{"compound": "amorphous InGaZnO₄ quenched at 3 K/ps", "system": "Zn atom (neighbours O at 1.97, 2.05, 2.14 and 2.32 Å; H at 1.65 Å; nearest metal Zn at 2.70 Å; 1.65 Å from the defect) at interstitial H (charge -1; as H on metal; nearest metals Zn at 1.6 Å, Zn at 1.8 Å, Ga at 3.0 Å, Zn at 3.4 Å and Zn at 3.4 Å)", "method": "r²SCAN ΔSCF", "remark": "not checked against measurements; a learned potential made the glass; usually not the lowest form at this charge; includes a lasting rearrangement of the glass; without the cell's charged background, about 0.2 eV higher per unit of positive charge", "EB(Zn 2p) − ⟨EB(Zn 2p, defect-free film)⟩ [eV]": 0.16}
{"compound": "amorphous In-Zn-O with In:Zn = 1:3", "system": "Zn atom (neighbours O at 1.95, 1.97 and 2.03 Å; H at 1.64 Å; nearest metal Zn at 2.82 Å; 1.64 Å from the defect) at an O vacancy holding one H (charge -1; as H on metal; the missing O was bonded to 2 In and 2 Zn; nearest metals Zn at 1.8 Å, In at 2.0 Å, In at 2.3 Å, Zn at 2.4 Å and Zn at 3.3 Å)", "method": "HSE06 ΔSCF on r²SCAN geometries", "remark": "not checked against measurements; a learned potential made the glass; it may ionize in a larger cell; metals trap two of the electrons, and in HSE06 such forms are almost never as stable as charge +1; without the cell's charged background, about 0.2 eV higher per unit of positive charge", "EB(Zn 2p) − ⟨EB(Zn 2p, defect-free film)⟩ [eV]": 0.32}
{"compound": "amorphous In-Ga-Zn oxide (In:Ga:Zn = 1:3:2)", "system": "Zn atom (neighbours O at 2.01, 2.02, 2.06 and 2.23 Å; H at 1.78 Å; nearest metal In at 2.97 Å; 1.78 Å from the defect) at interstitial H (charge -1; as H on metal; nearest metals Zn at 1.8 Å, In at 1.9 Å, Ga at 2.7 Å, In at 3.2 Å and Ga at 3.2 Å)", "method": "LAK ΔSCF on r²SCAN geometries", "remark": "not checked against measurements; a learned potential made the glass; usually not the lowest form at this charge; without the cell's charged background, about 0.2 eV higher per unit of positive charge", "EB(Zn 2p) − ⟨EB(Zn 2p, defect-free film)⟩ [eV]": -0.42}
{"compound": "In-Ga-Zn oxide (amorphous, 1:1:2 metal atomic ratio)", "system": "Zn atom (neighbours O at 1.93, 2.00 and 2.03 Å; H at 1.66 Å; nearest metal Zn at 2.57 Å; 1.66 Å from the defect) at interstitial H (charge -1; as H on metal; nearest metals Zn at 1.7 Å, Zn at 1.8 Å, Ga at 2.2 Å, Zn at 2.9 Å and Zn at 3.1 Å)", "method": "r²SCAN ΔSCF", "remark": "not checked against measurements; a learned potential made the glass; usually not the lowest form at this charge; includes a lasting rearrangement of the glass; without the cell's charged background, about 0.2 eV higher per unit of positive charge", "EB(Zn 2p) − ⟨EB(Zn 2p, defect-free film)⟩ [eV]": 0.24}